Computed values

## HfSe2S in P21/m
r²SCAN+rVV10 results
calculated least direct gap with spin-orbit coupling: 0.74 eV

## monoclinic Ba$_2$SrWO$_6$ (barium strontium tungsten oxide) in P2$_1$/c, no. 14
r²SCAN results
calculated least direct gap with spin-orbit coupling: 3.45 eV

## monoclinic K$_3$Sr$_2$PaS$_6$ (potassium strontium protactinium sulfide) in C2/m, no. 12
r²SCAN+rVV10 results
calculated least direct gap with spin-orbit coupling: 2.26 eV

## monoclinic Cs$_6$AgI$_5$ (cesium silver iodide) in C2/m, no. 12
r²SCAN+rVV10 results
calculated least direct gap with spin-orbit coupling: 2.84 eV

## In2GaI5 in Cm
r²SCAN+rVV10 results
calculated least direct gap with spin-orbit coupling: 2.04 eV

## cubic double perovskite Sr$_2$ScTaO$_6$
r²SCAN results
calculated least direct gap with spin-orbit coupling: 3.65 eV

## tetragonal InSb$_4$F$_{13}$ in I$\bar{4}$, no. 82
r²SCAN results
calculated least direct gap with spin-orbit coupling: 4.37 eV

## monoclinic CsAg$_2$I$_2$Br in P2$_1$/m, no. 11
r²SCAN+rVV10 results
calculated least direct gap with spin-orbit coupling: 2.21 eV